Simulation summary

orthorhombic RbAuBr₂ (No. 62); r2SCAN+rVV10; formation energy per atom: -1.04 eV atom⁻¹
Sr3Sm4O9 (C2/m); DFT-r2SCAN; formation energy per atom: -3.30 eV atom⁻¹
monoclinic MgHfO₃ (No. 12); PBE0; mean atomic volume: 12.5 Å3/atom
tetragonal MgVHO₂ (No. 123); DFT-r2SCAN; maximum local magnetic moment: 1.10 μB; magnetization: 0.00 T; E(lowest non-FM order) − E(FM): -165 meV per magnetic atom
rhombohedral CrVO₃ (No. 161); r2SCAN+rVV10 (remark: the magnetic order is undecided); maximum local magnetic moment: 2.30 μB; magnetization: 0.24 T; modulus of the electron spin polarization P(EF): 100 %; E(lowest non-FM order) − E(FM): -61 meV per magnetic atom
CrReF6 (P-1); r2SCAN+U; total magnetic moment per atom: 0.12 Bohr magnetons per atom
LiSc2CoSi2 (P-62m); DFT-r2SCAN; mean atomic volume: 16.0 Å3/atom
rhombohedral Co₃Ni₃Pt₂ (No. 166); DFT-r2SCAN; maximum local magnetic moment: 2.08 μB; magnetization: 1.10 T; modulus of the electron spin polarization P(EF): 64 %; E(lowest non-FM order) − E(FM): 105.5 meV per magnetic atom
hexagonal TaB₂, compare: elements; RPBE; RPBE band gap: 0.00 eV [experiment: band gap = 0 eV (metallic, no gap)]
monoclinic TlAg₂CuTe₂ (No. 12); r2SCAN+rVV10; formation energy per atom: -0.12 eV atom⁻¹
CdI2-type VCl2 (P-3m1); DFT-r2SCAN; theoretical energy band gap: 2.53 eV
tetragonal SrRe₂O₈ (No. 87); r2SCAN+rVV10; mean atomic volume: 19.9 Å3/atom
orthorhombic NbAlB (No. 63); DFT-r2SCAN; bulk modulus B0: 192 GPa
monoclinic RbBi₂IF₆ (No. 5); DFT-HSE06; theoretical minimum direct energy gap: 4.23 eV
orthorhombic Ba₂InGaO₅ (No. 74); DFT-r2SCAN; ρ: 6.33 g/cm^3; energy relative to the most stable decomposition products: -28 meV atom⁻¹; cohesive energy: 5.09 eV atom⁻¹
orthorhombic LaP₃O₉ (No. 20); DFT-r2SCAN; formation energy per atom: -2.73 eV atom⁻¹
triclinic Ti₂V₇O₁₁ (No. 1); r2SCAN+U; formation energy per atom: -2.48 eV atom⁻¹
monoclinic NaBH₄S₄ (No. 7); DFT-r2SCAN; formation energy per atom: -0.47 eV atom⁻¹
trigonal Na₃YBr₆ (No. 162); DFT-PBE; total magnetic moment per atom: 0.00 Bohr magnetons per atom
orthorhombic RaBaSiS₄ (No. 62); r2SCAN+rVV10; mean atomic volume: 27.7 Å3/atom
tetragonal FeUO₄ (No. 141); r2SCAN+U; theoretical minimum direct energy gap: 0.93 eV
monoclinic PbGaO(BO₃) (No. 11); DFT-HSE06; theoretical energy band gap: 3.05 eV
Ca2BeWN4 (I-4); r2SCAN+rVV10; mean atomic volume: 13.0 Å3/atom
SnTaS2 (P63/mmc); HSEsol; formation energy per atom: -0.99 eV atom⁻¹
monoclinic Be₃Al₄O₉ (No. 8); DFT-PBE; formation energy per atom: -2.79 eV atom⁻¹
orthorhombic BeFeAlO₄ (No. 74); r2SCAN+U; mean atomic volume: 8.8 Å3/atom
monoclinic KAgC₂O₅ (No. 15); r2SCANh; formation energy per atom: -1.34 eV atom⁻¹
trigonal CaIr₂O₆ (No. 162); DFT-PBE; mean atomic volume: 13.2 Å3/atom
MgPd(CN)2 (R-3m); DFT-r2SCAN; total magnetic moment per atom: 0.00 Bohr magnetons per atom
orthorhombic Rb₂Cu₃GaTe₄ (No. 21); HSEsol; mean atomic volume: 27.3 Å3/atom
La2AgIn (Fm-3m); DFT-r2SCAN; formation energy per atom: -0.45 eV atom⁻¹
tetragonal WOF₃ (No. 136); r2SCAN+rVV10; ρ: 6.78 g/cm^3; energy relative to the most stable decomposition products: 117 meV atom⁻¹; cohesive energy: 5.36 eV atom⁻¹